Simulation summary

formula, symmetry, system, method, remark, result
amorphous ZrF4, -, "reaction ZrCl2* + 2 F* → Zr vacancy + ZrF2Cl2(g) at a top Zr atom (originally bonded to 6 F), 1.39 nm² cell", RPBE//r²SCAN+rVV10, not checked against measurements; a state may be metastable; one site of one small amorphous model, desorption energy of the etch product 0.82 eV
"β-Si3N4(0001) (6.0 NH2/nm², 6.0 NH/nm²)", -, "F atom (bonded to Si; one of 2 alike) of intact adsorbed SiF2, coverage 0.67 × 10¹⁴ cm⁻²", r²SCAN on r²SCAN+rVV10 geometries, "at best metastable, as a reacted form is lower", "Bader charge of F (ground state) -0.88 e; Bader charge of F (with the core hole, counting its charge) -0.05 e; adsorbate's gain of Bader electrons with the core hole (which overstates the charge transfer) 0.13; range of the initial-state F 1s shifts over the like atoms (highest less lowest) 0.17 eV"
copper, No. 225, "(111)[11-2] shear loading, all other σ_ij = 0", r2SCAN meta-GGA, -, volume change (at 15.8% shear strain) 0.3 %; volume change (at 17.5% shear strain) 0.4 %
I substituting for one Ir atom at a depth of 3.8 Å in Ir(100), -, -, BEEF-vdW on rescaled rev-vdW-DF2 geometries, "the same calculation in rev-vdW-DF2 missed its lab check on pure metals; the real surface reconstructs, unlike this one", "substitution energy (I taken from gaseous HI minus ½ H2, Ir returned to solid Ir) 4.47 eV"